formula  symmetry  case  method  remark  specific surface energy [J m⁻²]  experiment
Pd3Ag4  Immm  (010) surface, 4.0 Å film  PET-MAD-S 1.6 (machine-learned potential)  -  1.32  -
Al4RhLa2Ge2  I4/mmm, #139  (100) surface plane, 4.3 Å thick layer  DFT (PBEsol)  -  1.35  -
PdTa2  P4/nmm, #129  (001) surface plane, 9.3 Å thick layer  hybrid DFT (HSE06)  doubtful: it includes the strain energy of another functional's geometry  3.50  -
Fr2TlRhF6  Fm-3m  (110) surface, 6.5 Å film  PET-MAD-S 1.6 (machine-learned potential)  -  0.30  -
BaSrCrO4  P21/m  (100) surface, 11.1 Å film  DFT (r2SCAN)  -  0.72  -
wurtzite CdO  P63mc  (10-10) surface, 12.6 Å film  DFT-LDA  -  0.96  CdO (Fm-3m): mean surface energy 0.5 J/m² (rough surface enthalpy from heat of dissolution of powder, heat of solution calorimetry)
Zr3RhPd2Al3  P-62m  (10-10) surface, 6.2 Å film  r2SCAN+rVV10  doubtful: it includes the strain energy of another functional's geometry  2.26  -
Pd2Te  I4/mmm, #139  (001) surface plane, 8.2 Å thick layer  DFT (r2SCAN)  -  0.97  -
HgRbF2Br  P2_1/m, #11  (010) surface plane, 9.7 Å thick layer  DFT-LDA  doubtful: it includes the strain energy of another functional's geometry  0.20  -
Fe4CoGa  P4/mmm  (110) surface, 8.1 Å film  PET-OMat-S (machine-learned potential)  -  1.93  -
Ni2CoV3  P4/mmm, #123  (110) surface plane, 5.3 Å thick layer  DFT (r2SCAN)  -  2.90  -
Al5Ni2Rh2Ir  P4/mmm, #123  (110) surface plane, 6.2 Å thick layer  PET-OMat-S (machine-learned potential)  -  1.63  -
B3NPAs  Cm, #8  (010) surface plane, 7.4 Å thick layer  SG4  doubtful: it includes the strain energy of another functional's geometry  0.09  -
Ca2GeS4  Fddd, #70  (001) surface plane, 7.5 Å thick layer  DFT (r2SCAN)  -  0.43  -
CuPd2Hf  P4/mmm, #123  (110) surface plane, 9.4 Å thick layer  PET-OMat-S (machine-learned potential)  -  1.36  -
ZrSc2Mg2  I4/mmm, #139  (001) surface plane, 11.0 Å thick layer  PET-OMAD-S (machine-learned potential)  -  0.73  -